At the r2SCAN meta-GGA level, MoNiP8 (P-31c, #163) shows a volume-normalized absorption cross-section of a small spherical particle in water, averaged over λ = 400–700 nm of 9.5 μm² per μm³.
At the DFT (PBEsol) level, Cu5Pd10Pt12 (F-43m, #216) (wavelength: 633, thickness: 10) shows a volume-normalized absorption cross-section of a small spherical particle in water, averaged over λ = 400–700 nm of 14.3 μm² per μm³, a volume-normalized absorption cross-section of a small spherical particle in water, averaged over λ = 700–1350 nm of 2.7 μm² per μm³ and an average interband ε2 from 800 to 2500 nm of 54.5.
At the r2SCAN+rVV10 level, hexagonal Sb2Te (P-3m1, #164) shows a volume-normalized absorption cross-section of a small spherical particle in water, averaged over λ = 400–700 nm of 7.2 μm² per μm³.
According to r2SCAN meta-GGA, LiMo2S4 (I4122) (wavelength: 633, thickness: 10) has a volume-normalized absorption cross-section of a small spherical particle in water, averaged over λ = 400–700 nm of 10.8 μm² per μm³, a volume-normalized absorption cross-section of a small spherical particle in water, averaged over λ = 700–1350 nm of 4.8 μm² per μm³ and an average interband ε2 from 800 to 2500 nm of 6.7.
According to r2SCAN meta-GGA, HgNiSr4 (F-43m, #216) (wavelength: 633, thickness: 10) has a volume-normalized absorption cross-section of a small spherical particle in water, averaged over λ = 400–700 nm of 34.7 μm² per μm³, a volume-normalized absorption cross-section of a small spherical particle in water, averaged over λ = 700–1350 nm of 6.4 μm² per μm³ and an average interband ε2 from 800 to 2500 nm of 31.0.
According to DFT (PBEsol), BaBiPt (P-6m2, #187) (wavelength: 633, thickness: 10) has a volume-normalized absorption cross-section of a small spherical particle in water, averaged over λ = 400–700 nm of 19.8 μm² per μm³, a volume-normalized absorption cross-section of a small spherical particle in water, averaged over λ = 700–1350 nm of 3.7 μm² per μm³ and an average interband ε2 from 800 to 2500 nm of 13.8.
According to r2SCAN meta-GGA, Ga37Rh5Zn2 (P422, #89) (wavelength: 633, thickness: 10) has a volume-normalized absorption cross-section of a small spherical particle in water, averaged over λ = 400–700 nm of 9.3 μm² per μm³, a volume-normalized absorption cross-section of a small spherical particle in water, averaged over λ = 700–1350 nm of 2.7 μm² per μm³ and an average interband ε2 from 800 to 2500 nm of 81.1.